Simulation summary

baddeleyite (zirconium dioxide), carbon on the oxygen site, O site, CN = 3 (Zr), d_avg = 2.09 Å, M = 0 μB (q = +4), 1 μB (q = +3) by DD-r2SCAN (remark: it has rearranged away from the named sites; the host also self-traps holes; such values missed their lab check) → classical (Franck-Condon) emission energy for radiative hole capture at charge +3 1.55 eV, Franck-Condon photoionization energy for hole release from charge +4 4.16 eV
MoO₂Br₂* → MoOBr₂* + O* on Mo(321) precovered with 7.2 CO/nm², surface cell area 1.11 nm² by r2SCAN+rVV10//rev-vdW-DF2 (remark: the same calculation in rev-vdW-DF2 missed its lab check on clean surfaces' barriers; the layer rearranges into a higher form than its reference, and a lower one may exist) → apparent activation energy relative to the gas-phase reactant -4.39 eV, ΔΔE_TS (covered − clean, each vs. gas phase) 2.57 eV
a-InGaO (In:Ga = 1:1), O atom (bonded to 3 Ga at 1.88 to 1.94 Å), pristine, quenched model 5 by r²SCAN (remark: such values missed their lab check; a learned potential made the glass) → ¹⁷O QCC (C_Q) 4.64 MHz, η_Q 0.30
cubic scandia, fluorine on the oxygen site adjacent to a vacancy on the oxygen sublattice, charge +1, atom: O with 4 Sc at 2.10 to 2.18 Å and 1 F at 2.71 Å, 2.6 Å from the defect by r²SCAN (remark: leaves out electrons in basins with no nucleus) → net Bader charge on O in the ground state -1.41 e, change in O Bader charge relative to the perfect crystal -0.03 e
hexagonal gallium(III) phosphide in P6₃mc, cleavage fracture on (101̄0) planes, B4 structure, cut through a 2.22 Å interplanar gap, each side ending in Ga and P atoms by r²SCAN → decohesion stress at 0.15 Å opening without atomic relaxation 10.6 GPa, decohesion stress at 0.3 Å opening without atomic relaxation 16.1 GPa, decohesion stress at 0.45 Å opening without atomic relaxation 18.3 GPa, decohesion stress at 0.55 Å opening without atomic relaxation 18.6 GPa, decohesion stress at 0.6 Å opening without atomic relaxation 18.5 GPa, decohesion stress at 0.8 Å opening without atomic relaxation 17.0 GPa
clean W(110), reaction Si2H6 → SiH3* + SiH3* (dissociative adsorption), 1.13 nm² surface cell by rev-vdW-DF2//r2SCAN+rVV10 (remark: not checked against measurements) → energy of reaction, from isolated reactants to product -4.88 eV
IrCl₃* → IrCl₂* + Cl* on Ir(111) already carrying 21.3 × 10¹⁴ B adatoms/cm², surface cell area 1.03 nm² by optB88-vdW//rev-vdW-DF2 (remark: the same calculation in rev-vdW-DF2 missed its lab check on clean surfaces' barriers; the barrier may be too high, as the path starts above the reactants' lowest state; the saddle has no imaginary mode on a rigid slab; the surface itself rearranges; the search may have missed a lower arrangement of the layer; the clean surface's value is doubtful) → ΔΔE_TS (covered − clean, each vs. gas phase) -0.91 eV
H-covered Si(001)-2×1, band of the bend of GeH bonded to two Si (mixed with the bend of H bonded to Ge and Si; the higher in wavenumber of 2 such; one mode per cell) at the reacting site after the step H* + H* → H2(g) (with both atoms from the first of two neighbouring top atoms that aren't dimerised (SiH-H and GeH-H); each site atom also has an outer H), 2.4 nm² cell by r2SCAN+rVV10 (remark: not checked against measurements; the product may have lower forms) → per-cell infrared absorption intensity for light polarized normal to the surface 0.0 km/mol
clean Pt(111), ordered monolayer of the sulfonic acid C10H5F17O3S (R-SO3H → RSO3* + ½ H2, R = 1H,1H,2H,2H-perfluorodecyl), packing density 3.75 molecules/nm², 1 per supercell by rev-vdW-DF2 (remark: this kind of calculation missed its lab check; such changes were mostly too negative; includes a rearrangement of the surface) → Φ_coated − Φ_uncoated -0.59 eV
Al(CH₃)₂Cl(ads) → Al(CH₃)Cl(ads) + CH₃(ads) on the Al-terminated (110) surface of Al₃Ti at a N(CH₃)₂ precoverage of 3.6 nm⁻², surface cell area 1.4 nm² by harmonic transition-state theory on optB88-vdW//rev-vdW-DF2 (remark: the same calculation in rev-vdW-DF2 missed its lab check on clean surfaces' barriers; an adsorbed state may be short-lived; the layer rearranges into a higher form than its reference, and a lower one may exist; no saddle, as the path falls straight to the products; may be too fast, as any rise to the separated fragments isn't counted) → log10(k_f/s⁻¹) at 200 °C 7.4, log10(k_f/s⁻¹) at 300 °C 7.9, log10(k_f/s⁻¹) at 400 °C 8.3
β-Si₃N₄(0001) surface with 6.0 NH₂ and 6.0 NH groups per nm², C atom (in C3H12HfN3; bonded to 3 H and N) of the adsorbed product of the step N-Hf(NH2)(NEtMe)2* + NH3 → N-Hf(NH2)2(NEtMe)* + HNEtMe (earlier: Hf(NEtMe)4 binds at N-H and loses NEtMe as HNEtMe, then NH3 replaces the grafted group's NEtMe with NH2, releasing HNEtMe), surface coverage 0.67 nm⁻² by PBEsol ΔSCF on r2SCAN+rVV10 geometries (remark: not checked against measurements; the product may have lower forms) → C 1s binding-energy shift relative to gas-phase Hf(NEtMe)4 (C bonded to 3 H and N), averaged over 4 atoms of this kind -1.32 eV
hexagonal hafnium in P6₃/mmc, beryllium impurity atoms dissolved by r²SCAN (remark: this method missed its lab check) → Q_int (equilibrium, from the most stable site) 1.72 eV
clean m-HfO₂(1̄11) surface with an adsorbed Ti_5 cluster, adsorbed without reacting with the surface by r2SCAN+rVV10 (remark: this method missed its lab check; the flat form isn't level) → heaped or upright form energy, taken relative to the flat-lying form 0.06 eV
HfCpCl adsorbed on Si-terminated HfSi(210) (axes b < c < a) by RPBE//rev-vdW-DF2 (remark: the same calculation in rev-vdW-DF2 missed its lab check) → formation energy relative to Hf(s), CH₄(g), HCl(g) and H₂(g) 3.46 eV
gas-phase reaction TiH₃F + H₂ → TiH₄ + HF by CCSD(T)//ωB97X-D3(BJ) (remark: the same calculation in ωB97M-V missed its lab check on transition metals' reaction enthalpies) → Δ_rH(298 K) 234.2 kJ/mol
rutile (titania), copper on the titanium site, N↑ − N↓ equivalent to 5 μB at q = +2 and 4 μB at q = +1, higher-lying local minimum at q = +1 by HSE (remark: the same atoms are lower as another defect; depends on the cell's size) → mass-weighted lattice relaxation ΔQ between the +2 and +1 charge states 3.41 amu^½ Å, maximum atomic displacement between charge states +2 and +1 0.22 Å